The (100) surface of ScGeTe (P4/nmm) (13.4 Å film) was studied in r2SCAN, where its WF equals 4.55 eV.